Calculated properties

1. BaAl2TeO6 (#15): r²SCAN electron DOS mass mde 6.9 m_0, effective density of states for electrons at room temperature 4.5e+20 per cm³, energy difference between the first and second conduction bands 0.06 eV, hole effective mass 6.5 m_0, valence-band density-of-states effective mass 10 m_0, effective density of states in the valence band at room temperature 8.5e+20 per cm³
2. MgZr3Mn2 (#123): r²SCAN bulk modulus K 74 GPa
3. Sr4Pd3Ag (Pmm2): r²SCAN ⟨q_Bader⟩(Sr) 1.30 e, ⟨q_Bader⟩(Pd) -1.38 e, ⟨q_Bader⟩(Ag) -1.08 e
4. Co5Pd (#12): r²SCAN density of states at the Fermi level 0.78 per eV per atom